- La3PSe2 (P-3m1): r2SCAN+rVV10 mean interband ε2 from 800 to 2500 nm 0.58
- YPd<sub>3</sub>In<sub>2</sub> intermetallic (#164): r2SCAN states at the Fermi level per eV per atom of its element (Y 4d) 0.59, states at the Fermi level per eV per atom of its element (Pd 4d) 0.21, states at the Fermi level per eV per atom of its element (In 5s) 0.059, states at the Fermi level per eV per atom of its element (In 5p) 0.44
- Mg<sub>2</sub>Rh<sub>5</sub>P<sub>3</sub> (magnesium rhodium phosphide) (#36): r2SCAN plasma frequency 2.46 eV, rms Fermi velocity 3.36 ×10⁵ m/s, resistivity times mean free path 28.3 ×10⁻¹⁶ Ω m², lowest plasma frequency 1.24 eV, highest plasma frequency 3.26 eV, resistivity times mean free path along best axis 16.1 ×10⁻¹⁶ Ω m²
- Ba<sub>2</sub>PtSn<sub>3</sub> intermetallic (#69): r2SCAN unscreened plasma energy of free electrons 2.53 eV, least unscreened plasma energy over polarisations 1.47 eV, lowest plasmon 10.78 eV, sunlight absorbed by an opaque piece 55 %, daylight through a 10 nm film 37 %, width of hyperbolic range 0.00 eV